{"compound": "AgNa3O2", "space_group": "R-3m", "method": "HSE06+D3(BJ)", "calculated smallest valence-to-conduction band gap at the same k-point [eV]": 2.898}
{"compound": "NaBiH6", "space_group": "R-3", "method": "r²SCAN", "remark": "doubtful: the gap is so narrow that the bands may be crossed or inverted", "calculated smallest valence-to-conduction band gap at the same k-point [eV]": 0.167}
{"compound": "Mo4S7Se", "space_group": "Cm", "system": "+1% uniaxial strain along [010]", "method": "HSE06@PBE", "calculated smallest valence-to-conduction band gap at the same k-point [eV]": 1.897}
{"compound": "aluminium chloride", "system": "2D form", "method": "HSE06@PBE", "calculated smallest valence-to-conduction band gap at the same k-point [eV]": 7.118}
{"compound": "CSi3O8", "space_group": "R3m", "method": "HSE", "calculated smallest valence-to-conduction band gap at the same k-point [eV]": 6.915}
{"compound": "Ca2OsH6", "space_group": "Fm-3m", "system": "on the lattice of Sr2OsH6", "method": "GGA-PBEsol", "calculated smallest valence-to-conduction band gap at the same k-point [eV]": 2.413}
{"compound": "β-PtO2", "space_group": "Pnnm", "method": "GW (G₀W₀@PBEsol)", "calculated smallest valence-to-conduction band gap at the same k-point [eV]": 1.445}
{"compound": "defect chalcopyrite mercury gallium selenide", "system": "+2% biaxial strain in the (001) plane, other dimensions held", "observed": "unstrained HgGa2Se4 (thiogallate, I-4): smallest direct gap 1.95 eV (300 K, optical)", "method": "PBE0@PBE", "calculated smallest valence-to-conduction band gap at the same k-point [eV]": 2.352}